DFT results

[r2SCAN+rVV10] bare Cu(111), reaction [CH3S]* + Hf(NMe2)4 → NMe2* + [CH3S]Hf(NMe2)3 (Hf(NMe2)4 = tetrakis(dimethylamido)hafnium) at a full inhibitor layer of methanethiol (bound by MeSH → CH3S* + ½ H2; 6.1 per nm²), less one molecule per cell,, 1.48 nm² cell: Hf–S distance between the reacting atoms in the transition state = 2.72 Å, Hf–N distance between the reacting atoms in the transition state = 3.48 Å, N–Cu distance between the reacting atoms in the transition state = 1.97 Å